Simulation summary

Calculations on Hf3Sn (I4/mmm) with BEEF-vdW yield a heat of formation of -0.2 eV atom⁻¹. With DFT (r2SCAN), we obtain for Au2LaSi2 (I4/mmm, No. 139) a heat of formation of -0.7 eV atom⁻¹. With r2SCAN+rVV10, we obtain for AsAuNa2 (Cmcm, No. 63) a heat of formation of -0.6 eV atom⁻¹. With r2SCAN+rVV10, we obtain for Ga3N3OZn (P1, No. 1) a heat of formation of -0.9 eV atom⁻¹. Calculations on perovskite Cu3Mn4NdO12 (Im-3, No. 204) with DFT (r2SCAN) yield a heat of formation of -1.9 eV atom⁻¹. With r2SCANh, we obtain for Al7HfInLa7O24 (Cm, No. 8) a heat of formation of -3.4 eV atom⁻¹. Calculations on Mn12P7Th2 (P-6, No. 174) with r2SCAN+rVV10 yield a heat of formation of -0.7 eV atom⁻¹. Calculations on Hf15O32W (Cm, No. 8) with DFT (r2SCAN) yield a heat of formation of -3.5 eV atom⁻¹.